PBEsol gives Rh3Pd3Zn3InGa2 (Cmm2) a density of states within about 0.4 eV of the Fermi energy of 0.344 states/eV per atom, a highest zone-center phonon frequency of the computed cell of 237.7 cm^-1 and a ΔH_mix relative to RhPdZnGa (P4mm) and RhPdZnIn (P4mm) of 17.74 meV atom⁻¹.
r2SCAN+rVV10 predicts that Mo3Co (Pm-3n) has a density of states within about 0.4 eV of the Fermi energy of 0.824 states/eV per atom, an electron spin polarization in an energy window around EF of -19.84 % and a maximum site-projected spin moment of 1.669 μB.
LDA gives Pb3GeSi10 (R3m) (on the lattice of Sn3GeSi10) a density of states within about 0.4 eV of the Fermi energy of 0.127 states/eV per atom.
LAK gives Hf6SeS5 (P-62m) a density of states within about 0.4 eV of the Fermi energy of 0.291 states/eV per atom.